[r²SCAN] InSe, sheet, +2% biaxial strain in its plane: elastic strain energy = 4.763 meV per atom, mean normal membrane stress (tension positive) = 0.673 N/m
[GGA-PBE] cubic Ba1 Hg1 (Pm3̄m), biaxially strained by +2% in the (001) plane (remark: doubtful): elastic strain energy = 4.077 meV per atom
[DFT-LDA] rhombohedral ordered Ga₀.₅Al₀.₅Sb (R3m), biaxially strained by -1% in the (0001) plane: elastic strain energy = 2.249 meV per atom, average in-plane stress (σxx + σyy)/2 (tensile > 0) = -1.306 GPa
[MACE-MPA-0 (machine-learned potential)] Cs2PdI6 (Fm-3m), +2% uniaxial strain along [110], other dimensions held: elastic strain energy = 0.598 meV per atom, uniaxial tensile stress (negative in compression) = 0.205 GPa
[MACE-MPA-0 (machine-learned potential)] LiBe2SiGe (P4/nmm), -0.5% biaxial strain in the (001) plane: elastic strain energy = 0.259 meV per atom, average in-plane stress (σxx + σyy)/2 (tensile > 0) = -0.582 GPa
[PET-MAD-S 1.6 (machine-learned potential)] orthorhombic ordered InTe₀.₅S₀.₅ (Fmmm), uniaxial strain ε = -0.8% along [001]: elastic strain energy = 0.141 meV per atom, uniaxial tensile stress (negative in compression) = -0.201 GPa
[GGA-PBE] rhombohedral B2 Ge1 O6 Pb1 (R3̄), biaxially strained by +3% in the (0001) plane: elastic strain energy = 16.15 meV per atom, average in-plane stress (σxx + σyy)/2 (tensile > 0) = 7.498 GPa
[PET-MAD-S 1.6 (machine-learned potential)] trigonal ordered Hg₀.₅Zn₀.₅Se (P3m1), biaxially strained by +1% in the (0001) plane: elastic strain energy = 1.465 meV per atom, average in-plane stress (σxx + σyy)/2 (tensile > 0) = 0.891 GPa
[PET-OMat-S+D3(BJ) (machine-learned potential)] trigonal ordered In₀.₂₅Ga₀.₇₅Se (P3m1), uniaxial strain ε = -0.75% along [112̄0]: elastic strain energy = 0.384 meV per atom, uniaxial tensile stress (negative in compression) = -0.612 GPa
[Stillinger-Weber (force field)] ZnS (P3m1), -3% biaxial strain in the (0001) plane: elastic strain energy = 17.52 meV per atom, average in-plane stress (σxx + σyy)/2 (tensile > 0) = -5.848 GPa
[GGA-PBE] CuPt-ordered In₀.₅Ga₀.₅As, biaxially strained by -1.5% in the (0001) plane: elastic strain energy = 4.653 meV per atom, average in-plane stress (σxx + σyy)/2 (tensile > 0) = -1.857 GPa
[GGA-PBE] monoclinic Al2 Ga1 In2 P5 (Cm), biaxially strained by -1% in the (010) plane: elastic strain energy = 2.201 meV per atom, average in-plane stress (σxx + σyy)/2 (tensile > 0) = -1.509 GPa